Computed values

At the r2SCAN level, TaTi2VSi4 [Pmmm] shows a DOS near E_F (about ±0.2 eV) of 0.482 states/eV per atom. According to PBE, MgCd3S4 [P3m1] has an incompressibility of 54 GPa. At the GLLB-SC level, 6H-SiC [P63mc, #186] (remark: doubtful: the k-points may have missed a band edge, or a crossing of bands) shows an average electron effective mass of 0.60 m₀. Measurements on it find an electron mass of 0.61 m_e (6H). At the HSE06 level, hexagonal-diamond Ge [P63/mmc, #194] (ε_[11-20] = +0.5%, uniaxial) shows a computed band gap of 0.22 eV. According to r2SCAN, a sheet of WS2 has an electron affinity of 4.03 eV. According to r2SCAN, Li2CuSb [F-43m, #216] ((001)-plane biaxial strain: +2%) has a lowest optical phonon frequency at Γ (imaginary shown as negative) of 118.3 cm⁻¹. According to r2SCAN, ordered Zr0.25Ti0.75O2 [P-4m2, #115] ((110)-plane biaxial strain: -2.4%) has an E_strained − E_unstrained of 10.24 meV/atom and an average in-plane stress (tensile positive) of -5.397 GPa. According to PBEsol, VHf2NbO8 [I-4] has a largest single-site spin moment (m_max) of 1.365 Bohr magnetons. At the rev-vdW-DF2 level, ordered Hg0.5Cd0.5Te [Ima2, #46] shows a volume per atom of 36.5 Å³/atom. According to PW91+SOC, AuCu2 [P-3m1] (-2% uniaxial strain along [0001]) has a DOS near E_F (about ±0.2 eV) of 0.286 states/eV per atom and a mean carrier speed at the Fermi energy of 10.47 10⁵ m/s. At the PBE level, BaSnZr2O6 [P4/mmm, #123] shows a computed min. direct gap of 3.159 eV. At the LDA level, BaSrTiSnO6 [F-43m] (-4.5% biaxial strain in the (001) plane) shows a ρ_calc of 6.851 g/cm^3, an average nearest-neighbour interatomic distance of 2.057 angstrom, a minimum first-shell distance around Ba of 2.684 angstrom, a longest Ba–neighbour distance in the first coordination sphere of 2.795 angstrom and a perpendicular strain ε_⊥ along the (001) normal of 3.251 %.